| compound | space group | system | functional | remark | ⁶⁹Ga quadrupole coupling constant [MHz] | integrated spin magnetization in the atom's Voronoi volume [electrons] |
|---|---|---|---|---|---|---|
| wurtzite GaN | P63mc | Li on Ga's site next to a vacancy of N, charge 0, spin 1/2, about Cs symmetry, nucleus: Ga with 3 N at 1.90 to 1.91 Å, with the most spin, mean of 2 alike | PBEsol on HSE06 geometries | this charge is never the stable one | 71.1 | 0.182 |